Simulation summary

Q: What does HSE06 on r2SCAN geometries give for an In atom (bonded to 5 O; 3.85 Å from the defect) at an O vacancy holding one H (charge +1; as H on metal; the missing O was bonded to 1 Ga and 2 Zn; nearest metals Ga at 1.6 Å, Zn at 2.0 Å, Zn at 2.1 Å, Zn at 3.4 Å and Ga at 3.6 Å) in low-density amorphous InGaZnO4 (5.24 g/cm³) (remark: such values missed their lab check, which had only other elements; a learned potential made the glass)?
A: The ¹¹⁵In nuclear quadrupole coupling constant (C_Q) is 213 MHz.